Computed values

Task: estimate the r²SCAN result for Ta6C5 (C2/m) (-1% biaxial strain in the (001) plane).
Answer: unit-cell parameter a 5.391 Å, b-axis lattice constant 9.349 Å, c 5.470 Å, crystallographic density Dx 14.63 g/cm³, ⟨dNN⟩ 2.150 Å and min. C–1NN distance 2.129 Å